4H-SiC (P63mc), (Al_Si–B_C) defect complex, in its lowest form at each charge; DFT-HSE06 (remark: a charge isn't stable at this strain; not checked against measurements); E_form(ε_biax = +2%) − E_form(ε_biax = 0), (001) plane, q = +4, EF = EV 281 meV
monoclinic ZrO2 (P21/c), (Ge_Zr–N_O) defect complex, in its lowest form at each charge; DFT-HSE06 (remark: a charge isn't stable at this strain; not checked against measurements); E_form(ε_biax = +2%) − E_form(ε_biax = 0), (001) plane, q = +1, EF = EV 110 meV